DFT results

Calculations on the gas-phase dissociation SbHMe2⁺ → SbHMe⁺ + CH3 with ωB97M-V//ωB97X-D3(BJ) (remark: not checked against measurements) yield a 0 K dissociation energy of 2.23 eV. With r2SCAN meta-GGA, we obtain for the V_Al–S complex in scandium trialuminide in Pm-3m (S with 8 Al and 4 Sc neighbors) a q_Bader(S) of -1.72 e and a sulfur atomic volume V from Bader partitioning of 23.4 Å^3. Calculations on a two-atom system of uncharged Ag and Ir in free space (unrestricted formalism, lowest electronic state obtained) with scalar-relativistic r2SCAN (remark: spin-contaminated, so the true ground state's may differ) yield a net number of unpaired spins at a separation of 0.45 Å of 2, a net number of unpaired spins at a separation of 0.5 Å of 0.00, a net number of unpaired spins at a separation of 0.6 Å of 0.00 and a net number of unpaired spins at a separation of 0.7 Å of 0.00. With r2SCAN-D4//ωB97X-D3(BJ), we obtain for the gas-phase dissociative electron attachment e⁻ + InMe(O2CH) → InMe + O2CH⁻ (remark: not checked against measurements) a 0 K thermochemical limit for the reaction of -0.26 eV. Calculations on the tetragonal polymorph of HfO2 (P42/nmc) with 6.25% of its cation sites taken by Ca and 6.25% by Mo (zero external stress, random alloy modelled by one Hf28Ca2Mo2O64 SQS) with r2SCAN+rVV10 (remark: this method missed its lab check; the tetragonal cell is distorted, and is tetragonal only on average; the cell is held, and may deform if free) yield a mean static k value at fixed strain of 30.6, a smallest principal component of the clamped static dielectric tensor of 22.7, a median principal value of the static relative permittivity tensor, constant strain of 30.6 and a highest principal static relative permittivity at constant strain of 38.6. With DFT (PBEsol), we obtain for the band of the antisymmetric Al-F stretch of F bonded to two Al (mixed with the skeletal bend at Al bonded to three F and three O; the higher in wavenumber of 2 such; one mode per cell) on fluorinated α-Al2O3(0001), with 15.3 bridging F per nm² (1.4 nm² cell) (remark: such values missed their lab check in r2SCAN+rVV10) a harmonic wavenumber of 568 cm^-1. With r2SCAN meta-GGA, we obtain for La on Si's site in ZrSiO4 in I41/amd a minimum La–O interatomic distance in charge state +3 of 2.06 Å, a distance of the La atom from the lattice site, charge +3 of 1.23 Å, a minimum La–O interatomic distance in charge state +1 of 2.12 Å, a distance of the La atom from the lattice site, charge +1 of 0.75 Å, a minimum La–O interatomic distance in charge state 0 of 2.03 Å and a distance of the La atom from the lattice site, charge 0 of 0.79 Å. Calculations on gaseous GaMe2(SiCl3) (name: dimethyl(trichlorosilyl)gallium) with ωB97X-D3(BJ) yield a ZPVE of 2.119 eV. Calculations on a C atom (in C3H7Cl2HfO; bonded to 3 H and C; one of 2 alike) of the adsorbed product of the step O-HfCl3* + iPrOH → O-HfCl2(OiPr)* + HCl (earlier: HfCl4 binds at O-H and loses Cl as HCl) on (101) face of alpha-cristobalite SiO2 carrying 4.9 hydroxyls per square nanometre as single silanols (coverage 0.61 × 10¹⁴ cm⁻²) with HSE06 ΔSCF on r2SCAN+rVV10 geometries (remark: not checked against measurements; the product may have lower forms) yield a core-level C 1s binding-energy shift (relative to C bonded to 3 H and C in gaseous iPrOH) of -0.57 eV. Calculations on Si-Si oxidation in the SiH2(OH)-SiH2SiH3 silicon cluster model by H2O2(aq) (stepwise oxidative pathway, 1 M etchant, 3 added explicit waters) with r2SCAN-D4/SMD//B3LYP-D4 (remark: this method missed its lab check) yield a ΔG‡(25 °C, largest rise from reactants or any earlier minimum) of 59.8 kJ/mol and a log10 k (Eyring, per bond, k in s⁻¹, 25 °C, 1 M etchant) of 2.3. With scalar-relativistic r2SCAN, we obtain for a two-atom system of uncharged Pd and Ag in free space (unrestricted formalism, lowest electronic state obtained) (remark: spin-contaminated, so the true ground state's may differ) a net number of unpaired spins at a separation of 1.2 Å of 1. With r2SCAN on HSE06 geometries, we obtain for Ti on Hf's site next to a vacancy of O in monoclinic HfO2 in P21/c (charge 0, spin 1, on the O site with 3 Hf at a mean 2.08 Å, about C1 symmetry, nucleus: O with 4 Hf at 2.10 to 2.30 Å, 6.01 Å from the atom with the most spin) (remark: in a test radical the isotropic part was over 25% off the all-electron value) an isotropic part of the ¹⁷O hyperfine tensor of -5.79 MHz and an anisotropic ¹⁷O hyperfine coupling constant b (A∥ = a + 2b) of -0.62 MHz. With r2SCAN+rVV10, we obtain for a 3-atom Mn cluster on bare AlN(10-10) (lowest form found, unreacted with the surface) (remark: this method missed its lab check; the program warned about an electronic state; the flat form isn't level) a reaction energy for cluster(N) → cluster(N−1) + isolated adatom, all adsorbed of 0.01 eV. Calculations on the transition state of the gas-phase ligand exchange Ru(C2H5)Cp(CO)2 + AlI3 → RuCpI(CO)2 + Al(C2H5)I2 (singlet pathway) with ωB97X-D3(BJ) yield an imaginary frequency ν‡ (absolute value) of 119 cm^-1 and an overall charge on the first reactant's atoms by Hirshfeld (stockholder) partitioning of 0.40 e. Calculations on an In atom (bonded to 4 O; to 5 O without the defect; 2.88 Å from the defect) at an O vacancy holding two H (charge +2; as one H on metal and a hydroxyl; the missing O was bonded to 3 In and 1 Zn; nearest metals Zn at 1.9 Å, In at 2.0 Å, In at 2.3 Å, In at 2.9 Å and Zn at 3.7 Å) in amorphous oxide with a metal composition of In:Ga:Zn = 1:1:2 with r2SCAN meta-GGA (remark: not checked against measurements; a learned potential made the glass; without the cell's charged background, about 0.2 eV higher per unit of positive charge; with the core hole its sign may differ) yield an initial-state In 1s core-level binding energy shift relative to the In average in the defect-free film of 0.88 eV and an In 1s binding energy shift in the initial-state approximation, relative to the same atom without the defect of 0.48 eV. Calculations on the gas-phase reaction TaCl5(CO) → TaCl5 + CO with a collision-limit estimate on ωB97M-V//PBE0-D3(BJ) (remark: not checked against measurements; at the collision or kT/h limit) yield a log10 of an upper bound on the high-pressure rate constant in s⁻¹ at 200 °C of 13.0. Calculations on the γ-line for a rigid shift of 1/2[1-10] on the (110) plane of nickel disilicide in Fm-3m (interlayer distance across the slip plane: 1.90 Å) with LDA on r2SCAN geometries (remark: not checked against measurements) yield an unstable stacking fault energy γ_usf with relaxation only normal to the slip plane of 1655 mJ/m². Calculations on an O atom (bonded to 2 In and 1 Zn; 2.96 Å from the defect) at interstitial H (charge -1; as H on metal; nearest metals In at 1.8 Å, In at 2.0 Å, Ga at 2.8 Å, Zn at 3.3 Å and Zn at 3.4 Å) in amorphous oxide with a metal composition of In:Ga:Zn = 4:2:3 with r2SCAN meta-GGA (remark: not checked against measurements; a learned potential made the glass; usually not the lowest form at this charge; includes a lasting rearrangement of the glass; without the cell's charged background, about 0.2 eV higher per unit of positive charge; with the core hole its sign may differ) yield an initial-state O 1s core-level binding energy shift relative to the O average in the defect-free film of -0.23 eV and an O 1s binding energy shift in the initial-state approximation, relative to the same atom without the defect of 0.06 eV. With PBEsol at r2SCAN's lattice, we obtain for a pair made of hydrogen at an interstitial site and a boron dopant on a carbon site (H_i–B_C) in 4H-silicon carbide (4H polytype, charge 0, Cs symmetry, local vibrational mode: the highest of 2, mainly a stretch of B-H) a harmonic wavenumber of 2433 cm^-1. With PBE0-D3(BJ)//ωB97X-D3(BJ), we obtain for the gas-phase dissociative ionization e⁻ + AlF(OH)2 → Al(OH)2⁺ + F + 2 e⁻ (remark: not checked against measurements; a structure keeps a stray imaginary mode) a 0 K thermochemical limit for the reaction of 13.86 eV. Calculations on the reaction SiH4(g) + Cl* → H* + SiH3Cl(g) (exchange with a surface group; the two bonds swap partners) at a surface Si atom on chlorine-terminated Si(001)-2×1 surface (slab model with a 2.36 nm² lateral cell) with r2SCAN+rVV10 yield a d(H–Si) at the TS (bond formed) of 1.62 Å, a d(Si–Cl) at the TS (bond formed) of 2.46 Å, a transition-state interatomic distance of the H–Si bond broken in the reaction of 1.71 Å, a transition-state interatomic distance of the Si–Cl bond broken in the reaction of 2.42 Å and a lower bound on ν‡ (imaginary mode, absolute value) of 319 cm^-1. Calculations on a pair made of hydrogen at an interstitial site and a silicon dopant on a hafnium site (H_i–Si_Hf) in ordered Hf0.5Zr0.5O2 in Pc (polar orthorhombic phase, Hf and Zr in alternate (001) planes, charge -1, atom: O with 1 Hf at 2.07 Å and 2 Zr at 2.07 to 2.15 Å, 2.2 Å from the defect) with PBEsol ΔSCF on r2SCAN geometries (remark: such values missed their lab check) yield an O 1s XPS chemical shift vs. the equivalent site in the defect-free crystal of -0.85 eV and an O 1s core-level shift with respect to the site-averaged pristine bulk value of -0.62 eV. Calculations on one N2 molecule in hydrogenated amorphous silicon carbonitride (SiCN:H) with 21% H (modelled as Si46N32C26H28) (at one cell's bottleneck, in a ring of 9 Si, 4 C and 5 N atoms, centred 1.38 Å from the nearest atom of the undisturbed glass, closest contact N to H 1.92 Å) with rev-vdW-DF2 on r2SCAN+rVV10 geometries (remark: not checked against measurements; the glass is a bond-switching model; for the intact gas, which may also react with the glass) yield a permeation barrier (highest point on the lowest-barrier path through the glass, relative to the free gas) of 2.55 eV and a migration energy E_m (deepest site to the peak of the lowest-barrier path across the glass) of 2.29 eV. With HSE06+rVV10 on r2SCAN+rVV10 geometries, we obtain for Au single atom + V_Se(top) in free-standing GaSe monolayer (remark: the same calculation in r2SCAN+rVV10 missed its lab check; the highest hop lies on one face, not in the crossing) a ΔE_TS for atom permeation, referenced to the gas-phase atom of -0.59 eV and a transition-state energy of through-layer migration, adatom on the pristine layer as reference of 0.19 eV.